Simulation summary

When a sheet of ordered W0.5Mo0.5Se2 is calculated with GFN1-xTB (tight binding), the mean electron effective mass is 0.58 m_e. We ran AM05 on cobalt aluminum oxide (CoAlO3) [R-3] (at 9 GPa) and found that its mean electron effective mass is 1.69 m_e.